With transition-state theory on r2SCAN+rVV10, we obtain for (cyclopentadienyl)tris(dimethylamido)hafnium adsorbed on a full inhibitor layer of hexafluoroacetylacetone (enol) (bound by Hhfac → C5HO2F6* + ½ H2; 2.5 per nm²) on bare Ru(0001) (1.57 nm² cell) (remark: not checked against measurements; with estimated vibrations) an Arrhenius desorption activation energy of the intact molecule at 250 °C of 0.72 eV, a lg(A/s⁻¹) for desorption of the undissociated molecule, T = 250 °C of 19.1, a log10 k_des (k_des in s⁻¹) for desorption of the intact molecule at 150 °C of 10.5 and a log10 k_des (k_des in s⁻¹) for desorption of the intact molecule at 250 °C of 12.2.
Calculations on pyridine adsorbed on a-Si3N4 slab terminated by NH2 (4.3 nm⁻²) and NH (4.3 nm⁻²) (slab cell with a surface area of 1.16 nm²) with transition-state theory on HSE06-D3(BJ)//r2SCAN+rVV10 (remark: not checked against measurements; one patch of a glass that a learned potential made; the slab has a lower form) yield an Arrhenius desorption activation energy of the intact molecule at 250 °C of 0.60 eV, a log10 k_des (k_des in s⁻¹) for desorption of the intact molecule at 150 °C of 9.8, a log10 k_des (k_des in s⁻¹) for desorption of the intact molecule at 250 °C of 11.2, a log10 k_des (k_des in s⁻¹) for desorption of the intact molecule at 350 °C of 12.1 and a log10 k_des (k_des in s⁻¹) for desorption of the intact molecule at 450 °C of 12.8.
Calculations on tris(acetylacetonato)ruthenium adsorbed on a full inhibitor layer of acetic acid (bound by AcOH + OH* → C2H3O2* + H2O; 3.4 per nm²), less one molecule per cell, on amorphous SiO2 surface bearing 4.1 OH groups per nm² (slab cell with a surface area of 1.45 nm²) with transition-state theory on r2SCAN+rVV10 (remark: not checked against measurements; crowded by its periodic images; one patch of a glass that a learned potential made; the slab has a lower form; with estimated vibrations) yield an Arrhenius desorption activation energy of the intact molecule at 250 °C of 1.10 eV, a lg(A/s⁻¹) for desorption of the undissociated molecule, T = 250 °C of 19.3, a log10 k_des (k_des in s⁻¹) for desorption of the intact molecule at 150 °C of 6.2, a log10 k_des (k_des in s⁻¹) for desorption of the intact molecule at 250 °C of 8.7 and a log10 k_des (k_des in s⁻¹) for desorption of the intact molecule at 350 °C of 10.4.
Calculations on TaCl5 adsorbed on a full inhibitor layer of butanethiol (bound by BuSH → C4H9* + S* + ½ H2; 2.7 per nm²), less one molecule per cell, on bare tungsten(110) (slab cell with a surface area of 1.48 nm²) with transition-state theory on rev-vdW-DF2//r2SCAN+rVV10 (remark: not checked against measurements; with estimated vibrations) yield an Arrhenius desorption activation energy of the intact molecule at 400 °C of 2.94 eV, a log10 k_des (k_des in s⁻¹) for desorption of the intact molecule at 250 °C of -10.5, a log10 k_des (k_des in s⁻¹) for desorption of the intact molecule at 400 °C of -4.2 and a log10 k_des (k_des in s⁻¹) for desorption of the intact molecule at 550 °C of -0.2.
With transition-state theory on rev-vdW-DF2//r2SCAN+rVV10, we obtain for HfCl4 adsorbed on a full inhibitor layer of ethanethiol (bound by EtSH + OH* → C2H5S* + H2O; 3.3 per nm²), less one molecule per cell, on amorphous HfO2 surface bearing 6.7 OH groups per nm² (slab cell with a surface area of 1.19 nm²) (remark: not checked against measurements; one patch of a glass that a learned potential made; with estimated vibrations) an Arrhenius desorption activation energy of the intact molecule at 250 °C of 1.65 eV, a log10 k_des (k_des in s⁻¹) for desorption of the intact molecule at 150 °C of -1.5, a log10 k_des (k_des in s⁻¹) for desorption of the intact molecule at 250 °C of 2.3 and a log10 k_des (k_des in s⁻¹) for desorption of the intact molecule at 350 °C of 4.8.
With transition-state theory on ωB97M-V//r2SCAN+rVV10, we obtain for tricarbonyl(1,3-cyclohexadiene)ruthenium adsorbed on amorphous Al2O3 surface bearing 7.2 OH groups per nm² (slab cell with a surface area of 1.11 nm²) (remark: not checked against measurements; one patch of a glass that a learned potential made; the slab has a lower form) an Arrhenius desorption activation energy of the intact molecule at 250 °C of 0.85 eV, a log10 k_des (k_des in s⁻¹) for desorption of the intact molecule at 150 °C of 8.2, a log10 k_des (k_des in s⁻¹) for desorption of the intact molecule at 250 °C of 10.1, a log10 k_des (k_des in s⁻¹) for desorption of the intact molecule at 350 °C of 11.4 and a log10 k_des (k_des in s⁻¹) for desorption of the intact molecule at 450 °C of 12.4.